tetragonal MnF2 (101)/tetragonal NiF2 (100) stack; r2SCAN+rVV10; work of separation: 1.57 J/m²; shortest distance across: 2.00 Å; interface dipole: -1.28 eV
Sb(0001) on ZnO(11−20) (wurtzite structure); r2SCAN+rVV10 with HSE06 band edges; electron barrier: 0.531 eV
ScAlO3 perovskite (Pnma); evGW0 from r2SCAN; least direct gap by evGW0: 8.36 eV
P4/mmm K2PdCl4(100) on F-43m GaAs(111)A, fit 2; r2SCAN+rVV10 with HSE06 band edges; valence offset (film less substrate): -2.38 eV; conduction offset (film less substrate): -0.641 eV
fcc Pt (110)/cubic BAs (110); r2SCAN+rVV10 with HSE06 band edges (remark: this method failed a lab check: a barrier's change between two metals on one substrate); electron barrier: 1.25 eV; hole barrier: 0.506 eV
cubic CdTe (110)/tetragonal CuInS2 (110) heterointerface, coincidence cell 2; r2SCAN+rVV10 with HSE06 band edges; valence offset (film less substrate): 0.0234 eV; conduction offset (film less substrate): 0.126 eV
rhombohedral Bi2Se3 (0001)/cubic CdS (111)A stack; r2SCAN+rVV10; work of separation: 0.376 J/m²; shortest distance across: 2.99 Å; interface dipole: -0.449 eV
Pm-3m TbHg(110) on Fm-3m BaF2(111), fit 2; r2SCAN+rVV10 with HSE06 band edges (remark: this method failed a lab check: a barrier's change between two metals on one substrate; 4f levels left out); electron barrier: 2.06 eV; hole barrier: 6.78 eV
hexagonal VB2 (10-11)/cubic TaN (100) stack; r2SCAN+rVV10; work of separation: 2.71 J/m²; shortest distance across: 2.25 Å; contact potential: 1.64 eV
1L-SnS2 on a V (110) electrode; r2SCAN+rVV10 (remark: the sheet didn't stay whole); unrelaxed work of separation: 8.55 J/m²; spacing: 1.68 Å; work function of the contact: 5.00 eV; change of vacuum level on adding the sheet: 1.13 eV
cubic BaSe (100)/cubic RbBr (100) stack; r2SCAN+rVV10; work of separation: 0.532 J/m²; shortest distance across: 3.38 Å; interface dipole: 0.439 eV
monoclinic La2Si2O7 (011)/tetragonal WO3 (001) stack; r2SCAN+rVV10; work of separation: 0.455 J/m²; shortest distance across: 2.51 Å; interface dipole: -2.38 eV
I41/amd Sn(101) on Pm-3n Nb3Te(110); r2SCAN+rVV10; work of separation: 3.49 J/m²; shortest distance across: 2.83 Å; contact potential: 0.612 eV
cubic YMg (110)/fluorite CaF2 (110); r2SCAN+rVV10 with HSE06 band edges (remark: this method failed a lab check: a barrier's change between two metals on one substrate); electron barrier: 1.54 eV; hole barrier: 7.95 eV
hexagonal TaB2 (10-12)/defect chalcopyrite ZnIn2Te4 (100) stack; r2SCAN+rVV10 (remark: this method failed a lab check: work of separation); work of separation: 1.80 J/m²
fcc Al (111)/tetragonal SrMoO4 (112) stack, coincidence cell 3; r2SCAN+rVV10 (remark: this method failed a lab check: work of separation); work of separation: 0.661 J/m²